Formula	System	Functional	Remark	Result
reaction Mo(N(CH3)2)4* → Mo(N(CH3)2)3* + N(CH3)2* on Si-terminated tetragonal MoSi2(112) precovered with 15.7 Si per nm²	surface cell area 1.65 nm²	RPBE//rev-vdW-DF2	the barrier may be too high, as the path starts above the reactants' lowest state; the search may have missed a lower arrangement of the layer; the layer is metastable; the clean surface's value is doubtful; the clean surface's cell may differ in width; it binds differently on the clean surface	change in transition-state energy from the clean surface, with both energies relative to the gas -0.69 eV
an O vacancy holding one H in amorphous Ga-Zn oxide (Ga:Zn = 1:5)	mean over sites, Fermi level at the conduction band minimum, against ½O2 and ½H2	DFT-HSE06	a learned potential made the glass; not checked against measurements; some of its traps are shallow in r2SCAN, and may ionise in a larger cell	E^f (q = -1) 4.32 eV